First-principles data

Task: estimate the hybrid DFT (HSE06) result for KLiMg2H6 [P312, no. 149].
Answer: calculated minimum direct energy gap 4.67 eV and ρ 1.14 g/cm^3

Q: What does hybrid DFT (HSE06) give for SrCu2Te2 [P-3m1, no. 164]?
A: The calculated minimum direct energy gap is 1.98 eV.

Task: estimate the r2SCAN+U+rVV10 fit to orders, mean field result for Cs3Fe2Cl9 [P-3m1, no. 164].
Answer: mean-field Néel temperature T_N from energy mapping 218 K

Q: What does DFT (r2SCAN) give for Gd2ThSi6 [P6/mmm, no. 191]?
A: The calculated band gap is 0.00 eV.

Task: estimate the r2SCAN+U result for NiFe3O6 [R3, no. 146].
Answer: average volume per atom 10.0 Å^3/atom

Task: estimate the r2SCAN+U result for lithium iron dioxide [C2/m, no. 12].
Answer: ρ 4.43 g/cm^3 and E_hull (compound itself excluded from the hull) 23 meV per atom
In the lab, LiFeO2 (cubic, Fm-3m) shows a density of 4.368 g/cm³ (single crystal).

Q: What does DFT (r2SCAN) give for B3PO3 [Amm2, no. 38]?
A: The average volume per atom is 11.8 Å^3/atom.

Task: estimate the DFT (r2SCAN) result for LuHfTaB6 [P6/mmm, no. 191].
Answer: bulk modulus B 252 GPa

Q: What does r2SCAN+rVV10 give for RbCoTe2 [P-1]?
A: The ΔHf is -0.49 eV per atom.

Q: What does r2SCAN+rVV10 give for Pd3Ag2HgTe2 [Pmma, no. 51]?
A: The rigidity modulus is 24 GPa and the Young's modulus is 68 GPa.

Q: What does DFT (r2SCAN) give for K3Ag3Bi2 [R-3m]?
A: The average volume per atom is 32.1 Å^3/atom.

Task: estimate the DFT (r2SCAN) result for CsBH4S4 [P4/n, no. 85].
Answer: average volume per atom 19.3 Å^3/atom

Q: What does DFT (r2SCAN) give for ScTaRe2 [Fm-3m, no. 225]?
A: The magnetic moment is 0.00 Bohr magnetons per atom.

Task: estimate the r2SCAN+rVV10 result for Cs6NaSbPo [P-6, no. 174].
Answer: magnetic moment 0.00 Bohr magnetons per atom

Q: What does r2SCAN+rVV10 give for FrSbS2 [P21/c, no. 14]?
A: The average volume per atom is 37.0 Å^3/atom.

Q: What does DFT (r2SCAN) give for Pb5Fe2O7Cl2 [I4/mmm, no. 139]?
A: The ΔHf is -1.39 eV per atom.

Q: What does DFT-PBE give for SmZn [Pm-3m, no. 221]?
A: The rigidity modulus is 28.5 GPa and the Young's modulus is 73 GPa.

Task: estimate the DFT (r2SCAN) result for Rb2HgF6 [I4/mmm, no. 139].
Answer: magnetic moment 0.00 Bohr magnetons per atom

Task: estimate the r2SCAN0 result for LiTaF6 [R-3].
Answer: average volume per atom 13.3 Å^3/atom

Task: estimate the DFT (r2SCAN) result for W2BeB2 [P4/mbm, no. 127].
Answer: calculated band gap 0.00 eV

Task: estimate the DFT-PBE result for NpCu2Ge2 [I4/mmm, no. 139].
Answer: magnetic moment 0.00 Bohr magnetons per atom

Task: estimate the hybrid DFT (HSE06) result for AgCuF5 [C2/c, no. 15].
Answer: calculated minimum direct energy gap 2.21 eV

Task: estimate the r2SCAN+rVV10 result for CsOsTeO6 [Imma, no. 74].
Answer: ρ 6.90 g/cm^3 and E_coh per atom 4.62 eV per atom

Task: estimate the DFT (r2SCAN) result for Mg2AgAu4Pb [P63/mmc, no. 194].
Answer: ρ 12.18 g/cm^3, E_hull (compound itself excluded from the hull) 51 meV per atom, E_coh per atom 3.16 eV per atom and total DOS at the Fermi energy 0.30 per eV per atom